Simulation summary

orthorhombic TaWMo$_{2}$ (space group Imm2)
functional: DFT (r2SCAN)
number of electrons in occupied 5d states per Ta atom: 3.9
centroid of the occupied Ta 5d PDOS (E$_{F}$ = 0): -2.53 eV
number of electrons in occupied 5d states per W atom: 4.9
centroid of the occupied W 5d PDOS (E$_{F}$ = 0): -2.67 eV
number of electrons in occupied 4d states per Mo atom: 5.2
centroid of the occupied Mo 4d PDOS (E$_{F}$ = 0): -2.60 eV

trigonal KNaIrBr$_{6}$ (space group P312)
functional: r2SCAN+rVV10
plasma energy: 0.80 eV
RMS Fermi velocity: 1.26 ×10⁵ m/s
resistivity–mean free path product (ρλ): 101 ×10⁻¹⁶ Ω m²
minimum plasma frequency: 0.65 eV
ω$_{p}$,max: 1.03 eV
ρλ product along the best axis: 64.0 ×10⁻¹⁶ Ω m²

tetragonal Ag$_{2}$IrF$_{6}$ (space group P4$_{2}$/mnm), 193Ir Mössbauer spectrum
functional: DFT (r2SCAN)
Ir IS vs. Ir metal: -1.77 mm/s

monoclinic PdRhF$_{6}$ (space group P2$_{1}$/c)
functional: DFT (r2SCAN)
stiffness matrix element C$_{11}$: 75.4 GPa
stiffness matrix element C$_{12}$: 51.5 GPa
stiffness matrix element C$_{13}$: 10.9 GPa
stiffness matrix element C$_{22}$: 95.6 GPa
stiffness matrix element C$_{23}$: 10.2 GPa
stiffness matrix element C$_{33}$: 150 GPa

triclinic C$_{12}$H$_{12}$N$_{2}$O$_{4}$ (space group P$\bar{1}$)
functional: r2SCAN+rVV10
hole mass 12° off [1$\bar{1}$0]: 15 m_e
hole mass 22° off [11$\bar{1}$]: 38 m_e

rhombohedral Rh$_{4}$GaGe$_{3}$ (space group R3)
functional: DFT (r2SCAN)
K$_{0}$: 145 GPa

tetragonal Y$_{2}$TiMnSi$_{2}$ (space group P$\bar{4}$m2)
functional: DFT (r2SCAN)
Y local moment: -0.23 μB
Ti local moment: -0.97 μB
Mn local moment: 3.43 μB

HoCoIn5 (space group P4/mmm)
functional: DFT (r2SCAN)
K$_{0}$: 78 GPa